Simulation summary

Compound	Space group	Case	Functional	Remark	Surface formation energy [J/m^2]
TiBe4 intermetallic	I4/mmm, tetragonal	(101) slab	r²SCAN	-	2.60
Cu2ZnSiTeS3	Cm	(111) surface	r2SCAN+rVV10	-	0.62
zirconium gallium nitride Zr4GaN2	P6_3/mmc, hexagonal	(10-11) slab	r²SCAN	-	1.81
(114) TiAl3-type TaPd3 surface	-	-	LDA	-	2.62
(010) Rb8Na16Sb8Se31S surface	Cm, monoclinic	-	r²SCAN	-	0.31
(120) Y15CoO16(O2)8 surface	Cm, monoclinic	-	r²SCAN	may be polar	1.02
TiTa4Nb4	I4/mmm	(110) surface	r2SCAN+rVV10	-	2.56
TbRuGa3 intermetallic	Pm-3m, cubic	(211) slab	r²SCAN	perhaps lowered by a distortion	1.54
Y3SnN2	P63/mmc	(10-10) surface	r2SCAN+rVV10	-	1.32
TaSn2 intermetallic	Fddd, orthorhombic	(001) slab	LDA	-	1.32
(21-31) La3Mn2Sb3O14 surface	R-3m, rhombohedral	-	r2SCAN+U	may be polar	1.15
Ti2Ni3Be	P63/mmc	(10-11) surface	r²SCAN	-	2.34